Within r²SCAN, TaNbO5 in Pnma is found to have a bulk modulus K of 109 GPa. Fe₁₃Ti₇O₃₀ in #1 was studied in r²SCAN+U, where its bulk modulus K equals 191 GPa. Mn₂Co in #63 was studied in r²SCAN, where its bulk modulus K equals 118 GPa. Within r²SCAN+rVV10, Y3Pd2Au3 in P-62m is found to have a bulk modulus K of 104 GPa. CaPt₃Ge in #99 was studied in r²SCAN+rVV10, where its bulk modulus K equals 145 GPa. La2CdSi2 in P4/mbm was studied in r²SCAN+rVV10, where its bulk modulus K equals 69 GPa. ScInTe₃ in #12 was studied in r²SCAN, where its bulk modulus K equals 38 GPa. Within r²SCAN, rock-salt ScC in Fm-3m is found to have a bulk modulus K of 161 GPa. Sc₆As₅Se in #12 was studied in r²SCAN, where its bulk modulus K equals 92 GPa. Al2Si2O7 in C2/c was studied in r²SCAN+rVV10, where its bulk modulus K equals 148 GPa. Within r²SCAN, LaPd₅ in #191 is found to have a bulk modulus K of 140 GPa. LiNi₂O₄ in #74 was studied in r²SCAN+U, where its bulk modulus K equals 148 GPa. BaPdBi in Pnma was studied in r²SCAN, where its bulk modulus K equals 48 GPa. Within r²SCAN, Y3AlS6 in Cmc21 is found to have a bulk modulus K of 70 GPa. Within PBEsol, Sc5SbSe4 in Immm is found to have a bulk modulus K of 86 GPa. Within r²SCAN, ScHf2Sb in I-4 is found to have a bulk modulus K of 99 GPa. Within r²SCAN+rVV10, AgCu₂AsTe₄ in #82 is found to have a bulk modulus K of 56 GPa. LiBa2Sn6 in P-3m1 was studied in r²SCAN, where its bulk modulus K equals 35 GPa. Ca₄CdIn₃ in #139 was studied in r²SCAN, where its bulk modulus K equals 37 GPa. Within r²SCAN, TaOs₂ in #141 is found to have a bulk modulus K of 330 GPa. CaGaN in #129 was studied in r²SCAN, where its bulk modulus K equals 84 GPa. Within r²SCAN, NiTiF6 in R-3 is found to have a bulk modulus K of 24 GPa. Ba₂P₂Se₆ in #14 was studied in r²SCAN+rVV10, where its bulk modulus K equals 29 GPa. Pd₈InBi₂ in #71 was studied in r²SCAN, where its bulk modulus K equals 137 GPa. Within r²SCAN+rVV10, AgZnCl₃ in #15 is found to have a bulk modulus K of 33 GPa. Ca₅Si₂N₆ in #12 was studied in r²SCAN, where its bulk modulus K equals 104 GPa. Within PBEsol, La₇Rh₃ in #186 is found to have a bulk modulus K of 51 GPa. Sc₃RuC₄ in #71 was studied in r²SCAN, where its bulk modulus K equals 193 GPa. Ca2RuGe2 in C2/m was studied in r²SCAN+rVV10, where its bulk modulus K equals 68 GPa. Within r²SCAN, RbCa(CO3)F in P-62m is found to have a bulk modulus K of 55 GPa. Within r²SCAN, Sr₂LaNbO₆ in #14 is found to have a bulk modulus K of 132 GPa. Within r²SCAN+U, BaV₃O₈ in #11 is found to have a bulk modulus K of 73 GPa.